| compound | case | theory | remark | result |
|---|---|---|---|---|
| a-InGaZnO$_{4}$ (cooling rate 270 K/ps) | O atom (neighbours Ga at 1.88 Å (which has 4 O), In at 2.18 Å (6 O), In at 2.26 Å (5 O), In at 2.29 Å (5 O); 2.72 Å from the defect) at an O vacancy (charge 0; the missing O was bonded to 2 In and 2 Zn; nearest metals Zn at 1.5 Å, Zn at 1.9 Å, In at 1.9 Å, In at 2.4 Å and Ga at 3.5 Å) | LAK on r2SCAN geometries | such values missed their lab check; a learned potential made the glass | quadrupole coupling C_Q of ¹⁷O 2.78 MHz; field-gradient asymmetry η 0.59 |
| amorphous mixed oxide of indium, gallium and zinc in the atomic proportions 2:1:2 | O atom (bonded to 2 In and 1 Ga; 3.17 Å from the defect) at an O vacancy (charge +2; the missing O was bonded to 1 In and 3 Zn; nearest metals Zn at 1.8 Å, Zn at 2.7 Å, In at 3.1 Å, Zn at 3.5 Å and Ga at 3.6 Å) | LAK on r2SCAN geometries | such values missed their lab check; a learned potential made the glass; includes a lasting rearrangement of the glass | quadrupole coupling C_Q of ¹⁷O 3.81 MHz |
| amorphous mixed oxide of indium, gallium and zinc in the atomic proportions 4:2:3 | O atom (bonded to 3 In; 3.94 Å from the defect) at interstitial H (charge +1; as a hydroxyl; nearest metals Zn at 2.3 Å, In at 2.6 Å, In at 2.6 Å, Zn at 2.6 Å and In at 3.0 Å) | r2SCAN | such values missed their lab check; a learned potential made the glass; the structure isn't a minimum in HSE06; includes a lasting rearrangement of the glass | quadrupole coupling C_Q of ¹⁷O 3.87 MHz; field-gradient asymmetry η 0.83 |
| amorphous mixed oxide of indium, gallium and zinc in the atomic proportions 5:1:6 | O atom (bonded to 2 In and 3 Zn; to 2 In and 2 Zn without the defect; 3.98 Å from the defect) at an O vacancy holding two H (charge +2; as one H on metal and a hydroxyl; the missing O was bonded to 1 In and 3 Zn; nearest metals Zn at 1.8 Å, In at 2.0 Å, Zn at 2.4 Å, Zn at 2.4 Å and In at 3.6 Å) | LAK on r2SCAN geometries | such values missed their lab check; a learned potential made the glass; includes a lasting rearrangement of the glass | quadrupole coupling C_Q of ¹⁷O -2.75 MHz |
| amorphous mixed oxide of indium, gallium and zinc in the atomic proportions 1:1:4 | O atom (bonded to 1 In and 3 Zn at 1.96 to 2.27 Å), undefected host, quenched structure no. 3 | LAK on r2SCAN geometries | such values missed their lab check; a learned potential made the glass; the sign means little, as η is near 1 | quadrupole coupling C_Q of ¹⁷O -2.61 MHz |
| amorphous mixed oxide of indium, gallium and zinc in the atomic proportions 1:3:2 | O atom (bonded to 3 Ga; 3.60 Å from the defect) at interstitial H (charge +1; as a hydroxyl; nearest metals Zn at 2.4 Å, In at 2.5 Å, In at 2.8 Å, Ga at 2.9 Å and Zn at 2.9 Å) | r2SCAN | such values missed their lab check; a learned potential made the glass | quadrupole coupling C_Q of ¹⁷O 4.23 MHz; field-gradient asymmetry η 0.11 |
| amorphous In-Ga oxide (In:Ga = 3:1) | O atom (bonded to 3 In; 3.36 Å from the defect) at an O vacancy holding one H (charge -1; as H on metal; the missing O was bonded to 4 In; nearest metals Ga at 1.6 Å, In at 2.2 Å, In at 2.3 Å, In at 2.6 Å and In at 3.7 Å) | HSE06 on r2SCAN geometries | such values missed their lab check; a learned potential made the glass; it may ionize in a larger cell; metals trap two of the electrons, and in HSE06 such forms are almost never as stable as charge +1 | quadrupole coupling C_Q of ¹⁷O 4.14 MHz |
| amorphous In-Zn oxide (In:Zn = 1:5) | O atom (bonded to 1 In and 3 Zn at 1.96 to 2.14 Å), defect-free, quenched sample 1 | HSE06 on r2SCAN geometries | such values missed their lab check; a learned potential made the glass | quadrupole coupling C_Q of ¹⁷O -2.13 MHz |
| amorphous mixed oxide of indium, gallium and zinc in the atomic proportions 3:1:2 | O atom (bonded to 3 In and 1 Zn; 2.89 Å from the defect) at an O vacancy holding one H (charge -1; as H on metal; the missing O was bonded to 3 In; nearest metals In at 1.5 Å, In at 2.2 Å, Ga at 2.5 Å, In at 2.7 Å and In at 3.5 Å) | r2SCAN | such values missed their lab check; a learned potential made the glass; it may ionize in a larger cell; metals trap two of the electrons, and in HSE06 such forms are almost never as stable as charge +1; includes a lasting rearrangement of the glass | quadrupole coupling C_Q of ¹⁷O 1.93 MHz; field-gradient asymmetry η 0.58 |
| amorphous In-Ga oxide (In:Ga = 1:1) | O atom (bonded to 3 In at 2.03 to 2.07 Å), defect-free, quenched sample 2 | HSE06 on r2SCAN geometries | such values missed their lab check; a learned potential made the glass | quadrupole coupling C_Q of ¹⁷O 5.63 MHz |
| amorphous In-Ga-Zn oxide (In:Ga:Zn = 10:1:1) | O atom (bonded to 3 In and 1 Zn; 3.34 Å from the defect) at an O vacancy (charge 0; the missing O was bonded to 4 In; nearest metals In at 1.9 Å, In at 2.1 Å, In at 2.3 Å, In at 2.3 Å and In at 3.4 Å) | LAK on r2SCAN geometries | such values missed their lab check; a learned potential made the glass | quadrupole coupling C_Q of ¹⁷O 2.19 MHz |
| amorphous mixed oxide of indium, gallium and zinc in the atomic proportions 2:1:1 | O atom (bonded to 2 In and 2 Zn; 3.89 Å from the defect) at an O vacancy (charge +2; the missing O was bonded to 2 In and 1 Ga; nearest metals In at 2.2 Å, Ga at 2.7 Å, Zn at 2.7 Å, In at 2.7 Å and Zn at 3.0 Å) | HSE06 on r2SCAN geometries | such values missed their lab check; a learned potential made the glass; the sign means little, as η is near 1 | quadrupole coupling C_Q of ¹⁷O -3.76 MHz |